{"compound": "AlGaScN3", "space_group": "I4mm, No. 107", "system": "uniaxially strained by +1.6% along [001], zero transverse strain", "method": "vdW-DF-C09", "elastic strain energy [meV atom⁻¹]": 2.804, "uniaxial stress (+ tensile, − compressive) [GPa]": 5.554}
{"compound": "TaCs3S2Se2", "space_group": "Fmm2, No. 42", "method": "r2SCAN+D3(BJ)", "calculated VBM–CBM gap [eV]": 2.89}
{"compound": "Cd3Hg2S4Te", "space_group": "Imm2", "system": "at 2 GPa", "method": "HSE06", "calculated lowest direct bandgap [eV]": 0.789}
{"compound": "AuBaGe", "space_group": "P-6m2, No. 187", "method": "OFR2", "volume per atom [A^3/atom]": 27.3}
{"compound": "Ca2SrO3", "space_group": "P-3m1, No. 164", "method": "mBJ", "calculated VBM–CBM gap [eV]": 5.04}
{"compound": "BiIn4Sb3S12", "space_group": "Pm, No. 6", "method": "PBEsol", "harmonic average of the effective mass of holes over crystal directions [mₑ]": 0.692, "G_Hill [GPa]": 17.49, "Hill Young's modulus EH [GPa]": 45.24, "highest phonon frequency at q = 0 for the cell used in the calculation [cm-1]": 311.4, "ΔE_mix vs. Pnma InSbS3 and Pnma InBiS3 [meV atom⁻¹]": 1.050, "isotropic Poisson ratio (VRH)": 0.293}
{"compound": "ZnAg2GeS2Se2", "space_group": "Fmm2, No. 42", "method": "LDA", "calculated VBM–CBM gap [eV]": 0.00}
{"compound": "Al2PtCo", "space_group": "Pmc21, No. 26", "method": "PBEsol", "θD from elastic constants [K]": 340.4}
{"compound": "Rb3AgF4", "space_group": "Immm", "method": "PBEsol", "volume per atom [A^3/atom]": 20.5}
{"compound": "BaZnSnSi2", "space_group": "I-4m2", "system": "on the lattice of BaZnAlSi2", "method": "vdW-DF3-opt1", "DOS within ~0.2 eV of EF [states/eV per atom]": 0.497}
{"compound": "SnBaTe2", "space_group": "R-3m, No. 166", "method": "WC", "remark": "doubtful", "harmonic average of the effective mass of holes over crystal directions [mₑ]": 0.361}
{"compound": "Mo2Ru3Al", "space_group": "Cmmm", "system": "on the lattice of Nb2Ru3Al", "method": "HSE06", "DOS within ~0.2 eV of EF [states/eV per atom]": 0.634}
{"compound": "Hg2MgSe2Te", "space_group": "Imm2, No. 44", "method": "PBEsol", "G_Hill [GPa]": 13.41, "Hill Young's modulus EH [GPa]": 36.65, "isotropic Poisson ratio (VRH)": 0.366, "aggregate compressional wave velocity VP [km/s]": 3.108, "aggregate shear-wave velocity VS [km/s]": 1.429, "θD from elastic constants [K]": 154.3}
{"compound": "VMoTa2S8", "space_group": "Pmm2, No. 25", "method": "r2SCAN+D3(BJ)", "lowest zone-center optical phonon frequency (negative if imaginary) [cm-1]": 24.89}
{"compound": "SrBaPCl", "space_group": "R3m, No. 160", "method": "PBEsol", "remark": "without LO-TO splitting", "highest Γ-point phonon frequency [cm-1]": 234}
{"compound": "AuScO", "space_group": "P4/nmm, No. 129", "method": "SevenNet-l3i5+D3(BJ) (machine-learned potential)", "remark": "doubtful: it relaxed to a cell whose proportions differ from the given one's by over 8%", "formation energy [eV per atom]": -2.14}